- Ga7P3As3Sb (Imm2, orthorhombic), Si replacing As (site 2 of 3), 1 out of 6: r2SCAN+D3(BJ) computed maximum gap around the Fermi energy 0.866 eV, computed E_gap (HOMO-LUMO) 0.000 eV
- titanium tantalum aluminum carbide TiTaAl2C4 (C2/m, monoclinic), (010)-oriented surface, film thickness 7.7 Å: GGA-PBEsol surface formation energy 2.92 J/m2
- intermetallic V11Ir (C2/m, monoclinic), neutral vanadium vacancy (site 4 of 5), supercell of 24 atoms, under vanadium-rich conditions: r²SCAN formation enthalpy 3.39 eV
- intermetallic MnPd3Ga2 (P4/mmm, tetragonal), neutral Mn-on-Ga antisite, 24-atom simulation cell: OFR2 electronic density of states near the Fermi level (within about 0.4 eV) 0.449 states/eV per atom, spin polarisation of the electronic states near the Fermi level -17.43 %, net magnetic moment of the simulation cell (spin only) 21.91 μB, maximum local spin moment 4.036 μB
- intermetallic SrCo2Ga9 (P6/mmm, hexagonal), Fe replacing Co, 1 out of 4: GGA-PBEsol electronic density of states near the Fermi level (within about 0.4 eV) 0.251 states/eV per atom
- niobium sulfide NbS (P-3m1, trigonal), Li replacing Nb, 1 out of 18: r²SCAN electronic density of states near the Fermi level (within about 0.4 eV) 0.544 states/eV per atom
- lanthanum vanadium nickel phosphide LaVNiP2 (I-4m2, tetragonal), neutral Ni-on-vanadium antisite, 25-atom simulation cell: GGA-PBEsol average nearest-neighbor outward relaxation at the defect site -0.046 Å, maximum host-atom displacement Δr_max 0.073 Å
- intermetallic Ba3Ca (P4/mmm, tetragonal), (110)-oriented surface, film thickness 10.1 Å: r²SCAN surface formation energy 0.35 J/m2
- ilmenite-type CdSnO3, Y replacing Cd, 1 out of 8: r²SCAN a 5.501 Å, cell length c 15.10 Å, average bond length at the dopant site (6 nearest neighbors) 2.299 Å, atomic volume change ΔΩ/Ω0 1.409 %
- K3GeSe3 (C2/m), Ga substituting for Ge, 1 in 4: HSE (remark: doubtful) net magnetic moment of the simulation cell (spin only) 1 μB
- VNbO4 (P-421m): r²SCAN volume per atom 11.0 Å³ per atom
- Cs2Te3 (Immm): TASK direction-averaged hole mass mh (harmonic mean) 1.542 m_0
- intermetallic SrZn2Sn2 (P21/m, monoclinic), (100)-oriented surface, film thickness 4.7 Å: GGA-PBEsol surface formation energy 0.68 J/m2
- manganese nickel phosphide MnNi5P (P4/mmm, tetragonal), neutral P-on-Mn antisite, 28-atom supercell, elemental reference states: TM (remark: doubtful: it includes the strain energy of another functional's geometry) formation enthalpy -0.68 eV
- BaTiV2O8 (C2/m): GGA-PBEsol ΔEf -2.80 eV atom⁻¹
- HfSn4S2Se8 (P3m1, trigonal), Ti replacing Sn (site 2 of 4), 1 out of 12: r2SCAN+rVV10 computed E_gap (HOMO-LUMO) 0.087 eV
- SiBi3S6 (Cmc21, orthorhombic), Sb replacing Si, 1 out of 4: HSE electronic density of states near the Fermi level (within about 0.4 eV) 0.067 states/eV per atom
- intermetallic Pd3Au (I4/mmm, tetragonal), (100)-oriented surface, film thickness 5.9 Å: v2-sregTM electronic density of states near the Fermi level (within about 0.2 eV) 1.750 states/eV per atom
- copper cadmium indium sulfide CuCd2InS4 (I-42m, tetragonal), (100)-oriented surface, film thickness 14.1 Å: r²SCAN ionisation energy 5.06 eV
- rhodium cobalt phosphide RhCoP (P4/nmm, tetragonal), (100)-oriented surface, film thickness 3.5 Å: r²SCAN net magnetic moment μ 0.36 μB per atom
- palladium silver boride Pd6Ag2B (Fm-3m, cubic), (111)-oriented surface, film thickness 4.6 Å: HSE12s computed E_gap 0.00 eV
- Ge9Si7 (Cm, monoclinic), neutral Ge vacancy (site 4 of 9), supercell of 48 atoms, under silicon-rich conditions: rSCAN (remark: doubtful: it includes the strain energy of another functional's geometry) formation enthalpy 3.39 eV
- barium silver arsenide BaAg4As2 (P42/mnm, tetragonal), (001)-oriented surface, film thickness 10.7 Å: r2SCAN+SOC electronic density of states near the Fermi level (within about 0.2 eV) 0.192 states/eV per atom
- Mg3IrAu2 (P4/mmm): MS0 electronic density of states near the Fermi level (within about 0.2 eV) 0.276 states/eV per atom